Crystal, Method, Remark, E_a relative to separately adsorbed reactants [eV]
bimolecular surface reaction of Al(CH3)3Cl and RhCl2 adsorbates to Al(CH3)2Cl and Rh(CH3)Cl2 adsorbates on the (111) face of rhodium, rev-vdW-DF2, "this method missed its lab check; a pose with a barely broken bond is lower; only an estimate, as no saddle converged; further bonds break past the saddle", 0.16
Langmuir–Hinshelwood step cyclo[C(CCH)CHCH(O)CHCH](a) + O(a) → cyclo[C(CC)CHCH(O)CHCH](a) + OH(a) over Ru(10-11), rev-vdW-DF2, this method missed its lab check, 1.68
step in which adsorbed CH3OH and adsorbed Br react to give adsorbed CH3O and adsorbed HBr on Mo(110), rev-vdW-DF2, this method missed its lab check, 1.31
step in which adsorbed CH3C and adsorbed O react to give adsorbed CH2C and adsorbed OH on Cu(111), optB88-vdW//rev-vdW-DF2, the same calculation in rev-vdW-DF2 missed its lab check, 0.87
RhH(CO)2* + H* -> Rh(CO)2* + H2* on Al/Rh-terminated RhAl (110), r²SCAN+rVV10//rev-vdW-DF2, the same calculation in rev-vdW-DF2 missed its lab check, 2.26
step in which adsorbed CH2CNCH and adsorbed O react to give adsorbed CH2CNC and adsorbed OH on Ir(111), optB88-vdW//rev-vdW-DF2, the same calculation in rev-vdW-DF2 missed its lab check, 1.58
bimolecular surface reaction of WF6 and BH2 adsorbates to WF5 and BH2F adsorbates on the (110) face of tungsten, r²SCAN+rVV10//rev-vdW-DF2, "the same calculation in rev-vdW-DF2 missed its lab check; an adsorbed state has a lower form, perhaps behind a barrier; the path may rise further; only an estimate, as no saddle converged; further bonds break past the saddle", 0.44